DFT results

Mo(110) with half a monolayer of O adsorbed at three-fold hollows in a (2×1) pattern, C atom (in CH3; bonded to 3 H, and to 3 Mo of the surface) of reacted AlMe2(OiPr) (split into C4H10AlO (on Mo and O) and CH3 (on Mo)), coverage 0.89 per nm²
functional: r²SCAN ΔSCF on r²SCAN+rVV10 geometries
remark: its lab check passed, but had no case like this; other products may be lower
carbon 1s electron binding energy below the Fermi level after calibration against a single experimental peak: 283.82 eV

bare, unpassivated (-111) surface of the monoclinic polymorph of HfO₂, C atom (in C2H6N; bonded to 3 H and N; C-N 1.47 Å) of the adsorbed product of the step SiMe3(NMe2) → SiMe3* + NMe2*, coverage 0.76 per nm²
functional: PBEsol ΔSCF on r²SCAN+rVV10 geometries
remark: its lab check passed, but had no case like this; the product may have lower forms
C 1s XPS binding energy referred to the vacuum level of the surface before adsorption and calibrated to a single measured peak: 290.02 eV

α-cristobalite SiO₂(101) slab with single (Q3) silanols at a coverage of 4.9 nm⁻², C atom (in C4H12NO3Si; bonded to 3 H and N; one of 2 alike) of the adsorbed product of the step O-SiMe2(NMe2)* + O3 → O-SiMe(NMe2)(CH2-OOOH)* (earlier: SiMe2(NMe2)2 binds at O-H and loses NMe2 as HNMe2), coverage 0.61 per nm²
functional: HSE06 ΔSCF on r²SCAN+rVV10 geometries
remark: its lab check passed, but had no case like this; the product may have lower forms
C 1s XPS binding energy referred to the vacuum level of the surface before adsorption and calibrated to a single measured peak: 291.21 eV

Ru(0001), with a quarter layer of O in hcp hollows (2×2), C atom (bonded to 2 H and 2 C; one of 2 alike) of intact adsorbed 3-hexyne, coverage 0.99 per nm²
functional: RPBE ΔSCF on r²SCAN+rVV10 geometries
remark: its lab check passed, but had no case like this
carbon 1s electron binding energy below the Fermi level after calibration against a single experimental peak: 284.67 eV

(0001)-oriented β-Si₃N₄ with surface concentrations of 6.0 × 10¹⁴ NH₂/cm² and 6.0 × 10¹⁴ NH/cm², C atom (in C2H7GaN; bonded to 3 H and C) of the adsorbed product of the step N-GaEt2* + NH3 → N-GaEt(NH2)* + C2H6 (earlier: GaEt3 binds at N-H and loses Et as C2H6), coverage 0.67 per nm²
functional: HSE06 ΔSCF on r²SCAN+rVV10 geometries
remark: its lab check passed, but had no case like this; the product may have lower forms
C 1s XPS binding energy referred to the vacuum level of the surface before adsorption and calibrated to a single measured peak: 288.88 eV

amorphous Al2O3 with 7.2 OH per nm², C atom (bonded to 3 F and C; one of 2 alike) of intact adsorbed hexafluoroacetylacetone (enol), coverage 0.90 per nm²
functional: HSE06 ΔSCF on r²SCAN+rVV10 geometries
remark: its lab check passed, but had no case like this; one small patch, and a learned potential made the glass; the surface is metastable, as it has a lower form; less sure, as electrons probably drifted into a level that the hole pulls down
C 1s XPS binding energy referred to the vacuum level of the surface before adsorption and calibrated to a single measured peak: 298.29 eV

bare amorphous InGaZnO4, C atom (in C2H3O2; bonded to 3 H and C) of reacted acetic acid (split into C2H3O2 (on In and Zn) and H (on O)), coverage 0.86 per nm²
functional: HSE06 ΔSCF on r²SCAN+rVV10 geometries
remark: its lab check passed, but had no case like this; one small patch, and a learned potential made the glass; other products may be lower
C 1s XPS binding energy referred to the vacuum level of the surface before adsorption and calibrated to a single measured peak: 291.29 eV

bare, unpassivated (110) RuAl, C atom (bonded to 3 H and N; one of 3 alike) of intact adsorbed AlH3(NMe3), coverage 1.00 per nm²
functional: RPBE ΔSCF on r²SCAN+rVV10 geometries
remark: its lab check passed, but had no case like this; partly dissociated, with a bond stretched by over 18%; the hole is probably overscreened in this small cell; a charge-transfer final state, so the main line may lie higher
carbon 1s electron binding energy below the Fermi level after calibration against a single experimental peak: 286.77 eV

bare Si(100) in the p(2×2) buckled-dimer reconstruction, C atom (bonded to 2 F and C, and to Si of the surface; one of 2 alike) of intact adsorbed hexafluorobutadiene, coverage 0.85 per nm²
functional: r²SCAN ΔSCF on r²SCAN+rVV10 geometries
remark: its lab check passed, but had no case like this
C 1s XPS binding energy referred to the vacuum level of the surface before adsorption and calibrated to a single measured peak: 293.04 eV

clean Ir(111), C atom (in C9H15Pt; bonded to H, 2 C and Pt; one of 2 alike) of the adsorbed product of the step Pt(MeCp)Me3 → C9H15Pt* + H* (Pt(MeCp)Me3 dissociates at a C-H bond of the ring's methyl), coverage 0.98 per nm²
functional: PBEsol ΔSCF on r²SCAN+rVV10 geometries
remark: its lab check passed, but had no case like this; the product may have lower forms
carbon 1s electron binding energy below the Fermi level after calibration against a single experimental peak: 284.75 eV